When Na₂BiS₂ (space group #2) is calculated with DD-r²SCANH with spin-orbit coupling, the DD-r2SCANH minimum direct gap minus fundamental gap is 0.26 eV.
When sodium ditungstate (space group #36) is calculated with DD-r²SCANH with spin-orbit coupling, the DD-r2SCANH minimum direct gap minus fundamental gap is 0.27 eV.